First-principles data

| Formula | Case | Theory | Remark | Harmonic O–H stretch wavenumber [cm-1] | R_O-H [Å] | Bader charge of the hydrogen atom [e] |
|---|---|---|---|---|---|---|
| a-InGaZnO$_{4}$ with interstitial H | charge +1 (hydroxyl), O–Zn bond length 1.94 Å, O–In 2.15 and 2.30 Å, H to next O 1.55 Å | r2SCAN meta-GGA | a learned potential made the glass; this method's wavenumbers just missed their lab check | 2718 | 1.016 | 0.62 |